Simulation summary

At the r²SCAN+rVV10 level, non-polar orthorhombic (Pbcn) HfO₂ with La on 6.25% of the cation sites, compensating vacancies on 1.56% of the O sites and uncompensated vacancies on 3.12% of the O sites (stress-free, one quasi-random Hf30La2O61 cell) (remark: an electronic state is unsure) shows a mean q_B(La) of 2.06 e, a mean q_B(Hf) of 2.65 e and a mean q_B(O) of -1.37 e.
At the r²SCAN on HSE06 geometries level, C on O's site next to S on O's site in α-quartz SiO2 (P3221) (charge +1, spin 1/2, about C1 symmetry, nucleus: S with 1 C at 1.76 Å and 2 Si at 2.18 to 2.27 Å, part of the defect, 1.76 Å from the atom with the most spin) (remark: the isotropic part lacks core polarization) shows an isotropic ³³S hyperfine constant of 35.6 MHz and a b(³³S) [A∥ = a + 2b] of 9.04 MHz.
At the transition-state theory on RPBE with r²SCAN+rVV10's prefactor level, isolated Ir_ad on Ag(111) (biaxial tension, ε = 1.5%) (remark: not checked against measurements; functionals disagree on its spin; only a scale, as the barrier is under 3 kT) shows a hopping rate per path in the easiest direction at 25 °C of 1.3e+11 s⁻¹, a hopping rate per path in the easiest direction at 100 °C of 2.2e+11 s⁻¹, a hopping rate per path in the easiest direction at 250 °C of 3.9e+11 s⁻¹ and a hopping rate per path in the easiest direction at 400 °C of 5.3e+11 s⁻¹.
At the r2SCAN level, Ar at the bcc Mo Σ3(110) twist grain boundary (substituting on the most compressed Mo site, one solute atom per 0.84 nm²) (remark: this method missed its lab check) shows a segregation energy from substitutional solution in bulk molybdenum (negative when the solute is bound) of 0.22 eV.
According to r²SCAN with semicore states, an O atom (bonded to 2 In, 1 Ga and 1 Zn at 1.88 to 2.26 Å) in amorphous In-Ga-Zn oxide (In:Ga:Zn = 2:1:3) (defect-free, quenched sample 5) (remark: such values missed their lab check; a learned potential made the glass; the sign means little, as η is near 1) has an oxygen-17 quadrupolar coupling C_Q of -1.89 MHz.
According to r²SCAN on HSE06 geometries, Hᵢ-N_O in cubic Y₂O₃ (#206) (charge +1, spin 1/2, about C1 symmetry) (remark: this charge is never the stable one) has a summed spin population Σρ(H) of 0.04 electrons, a summed spin population Σρ(N) of 0.69 electrons, a summed spin population Σρ(O) of 0.25 electrons and a summed spin population Σρ(Y) of 0.02 electrons.
At the PBEsol + Landauer transport level, Ru in the core of the Σ13 (320)[001] STGB in FCC Cu (substituting for Cu, 1.45 solute atoms per nm²) (remark: the same calculation in r2SCAN missed its lab check on pure metals' clean boundaries; what a magnetic solute adds depends strongly on the functional; the functionals differ on the solute's moment; may not be converged; its magnetic state is unsure) shows an additional specific resistance due to the solute of 0.179 fΩ m², an area-normalized resistance of 0.295 fΩ m², a mean electron reflectance of 25.6 % and a G/A (Landauer) of 0.8681 ×10¹⁵ S/m².
According to rev-vdW-DF2//r²SCAN+rVV10, the reaction AlCl3(py)* + 3 H* (on O) → Al vacancy holding 3 H + AlCl3(py)(g) (py = pyridine) at a top Al atom (originally bonded to 3 O) on unmodified α-Al₂O₃(0001) surface (1.37 nm² cell) (remark: not checked against measurements; a state may be metastable) has an etch product desorption energy of 2.44 eV.
At the r2SCAN level, Zn_Ga-Sn_Ga in GaN (charge 0, atom: Zn with 4 N at 2.00 to 2.04 Å, part of the defect) shows a Zn Bader charge q (ground state) of 1.10 e.
According to BEEF-vdW on rev-vdW-DF2 geometries, an ordered monolayer of the phosphonic acid C6H2F5O3P (R-PO(OH)2 → RPO3H* + H*, R = pentafluorophenyl, H* on a surface anion) on bare m-HfO₂(001) surface (2.53 molecules per nm², 2 per cell) (remark: not checked against measurements; the surface may rebuild to a lower form; protons moved, so the layer isn't quite the equation's product; includes a rearrangement of the surface) has a reaction energy per molecule relative to the uncoated surface and gas-phase molecules (negative = favorable) of -3.26 eV.
According to rev-vdW-DF2 with spin-orbit coupling, the SMoSe/SeMoS bilayer of Janus MoSSe in the AbA BcB configuration (under a vertical pressure of 8 GPa, sites lettered from the bottom, anions in capitals) (remark: not checked against measurements) has an energy separation of the two uppermost valence bands at the K point of 142 meV and an electrostatic potential offset Δφ of the upper layer relative to the lower (averaged over atomic positions) of -98.2 mV.
At the PBE0-D3(BJ)/SMD//B3LYP-D4 with no outer waters level, the aqueous conversion of [Co(C2H7NO)2(H2O)2]³⁺ (octahedral, singlet, ligand bound by 2 alcohol OH and 2 amine N, protonated at coordinated alcohol O ×2) to [Co(C2H7NO)2(H2O)3]³⁺ (octahedral, quintet, ligand bound by 1 alcohol O, 1 alcohol OH and 1 amine N, protonated at amine N and coordinated alcohol O) (balanced by liquid water; ligand, in any protonation state: ethanolamine) (remark: not checked against measurements) shows a standard Gibbs free energy change at 25 °C of 16.7 kJ mol⁻¹.
According to ωB97M-V//ωB97X-D3(BJ), the gas-phase dissociative ionization e⁻ + Cu(acac)(NMe3) → Cu(NMe3)⁺ + acac + 2 e⁻ (acac: acetylacetonato) (remark: not checked against measurements) has a 0 K thermochemical threshold energy of 9.56 eV.
At the RPBE ΔSCF on r²SCAN+rVV10 geometries level, a C atom (bonded to 3 H and N; one of 10 alike) of intact adsorbed Ta(NMe2)5 on bare cubic TaN(100), distorted (coverage 0.65 per nm²) (remark: its lab check passed, but had no case like this; the thin slab distorts; the surface is metastable, as it has a lower form; partly dissociated, with a bond stretched by over 18%; the slab is probably too thin, so it may be 0.4 eV off) shows an E_B(C 1s) (E_F = 0, calibrated to one experimental line) of 286.00 eV.
At the PBEsol on r²SCAN geometries level, La dissolved interstitially in a-SiCN:H with 39% H (charge 0, mean over cells' lowest sites) (remark: not checked against measurements; the glass is a bond-switching model) shows a solution energy referenced to bulk La of 0.04 eV.
According to r²SCAN-D4/SMD//B3LYP-D4 with 12 explicit outer waters, [HfF(OH)₃(H₂O)₃] = [HfF(OH)₄(H₂O)]⁻ + H₂O + H⁺ in water (remark: the same calculation in ωB97M-V/SMD missed its lab check; the method's mean absolute error on like measurements is 2.6 log units) has a negative base-10 logarithm of the acid dissociation constant at 25 °C of 5.7.
At the DD-r²SCAN level, the point defect V_B in c-BN (net spin 2 μB at charge -1 and 1 μB at charge -2) shows a ΔQ (-1/-2) of 0.83 amu^½ Å and a ΔR_max between charge states -1 and -2 of 0.07 Å.
According to HSE06, the point defect Ruᵢ in ordered AlSb₀.₅As₀.₅ (#115) (an ordered alloy) (remark: a lower state may be missing; this method missed its lab check on levels) has a 0–0 transition energy for hole capture starting from charge state 0 of 0.77 eV, a relaxation energy E_rel (hole capture, initial charge 0) of 0.16 eV, a mean phonon energy E_ph for capture of a hole by the 0 charge state of 26 meV, a Huang–Rhys factor (lower bound) for hole capture in the 0 charge state of 6.2, a classical barrier for nonradiative hole capture in charge state 0 of 0.57 eV and a PL band maximum ħω_max for radiative capture of a VBM hole in charge state 0 of 0.60 eV.
According to r2SCAN, an O atom (bonded to 3 Ga; 3.94 Å from the defect) at interstitial H (charge +1; as a hydroxyl; nearest metals Zn at 2.3 Å, Ga at 2.3 Å, Zn at 2.8 Å, Ga at 2.9 Å and Ga at 3.0 Å) in amorphous In-Ga-Zn oxide (In:Ga:Zn = 1:3:2) (remark: not checked against measurements; a learned potential made the glass; includes a lasting rearrangement of the glass; without the cell's charged background, about 0.2 eV higher per unit of positive charge; with the core hole its sign may differ) has an initial-state O 1s binding energy relative to the average for oxygen in the defect-free film of 0.26 eV and an O 1s BE shift (initial state only, same atom, defective minus pristine) of 0.10 eV.
At the RPBE on r²SCAN geometries level, Ga substituted at the Ru position in non-crystalline Ru₇₂B₂₈ (mean over sites) (remark: not checked against measurements; a learned potential made the glass) shows an E_sub (vs. bulk Ga and bulk Ru) of -0.29 eV.
At the r2SCAN level, a Ga atom (bonded to 4 O; 3.91 Å from the defect) at interstitial H (charge +1; as a hydroxyl; nearest metals Ga at 2.5 Å, Ga at 2.5 Å, In at 2.8 Å, In at 2.8 Å and Ga at 3.2 Å) in InGaZnO₄ (amorphous) (remark: such values missed their lab check; a learned potential made the glass; includes a lasting rearrangement of the glass) shows a nuclear quadrupole coupling constant C_Q of ⁷¹Ga of 13.3 MHz and an EFG asymmetry parameter η of 0.41.
According to PW6B95-D3(BJ)//ωB97X-D3(BJ), the gas-phase reaction W(CH₃)₆ + CH₃OH → W(CH₃O)(CH₃)₅ + CH₄ (remark: the same calculation in ωB97M-V missed its lab check on transition metals' reaction enthalpies) has a molar reaction enthalpy Δ_rH at T = 298 K of -159.3 kJ mol⁻¹.
According to r²SCAN+rVV10//rev-vdW-DF2, the reaction Si3H8* → SiH3SiH2* + SiH3* on Si-terminated CoSi2(111) precovered with 3.4 (EtCp) per nm² (1.49 nm² cell) (remark: the same calculation in rev-vdW-DF2 missed its lab check on clean surfaces' barriers; the layer has a lower arrangement that the search missed; only an estimate, as no saddle converged) has an E_TS − E_IS, with the adsorbed reactant as initial state of 3.13 eV and a transition-state level on the energy profile, with the gas-phase reactant as zero of 2.70 eV.
According to r2SCAN, an excess Ti atom in non-crystalline W₂C (relaxed from the largest voids, mean over sites) (remark: not checked against measurements; a learned potential made the glass; the glass settled further at some sites; an estimate, as the glass settled further at some sites) has a solution energy referenced to bulk Ti of -0.78 eV.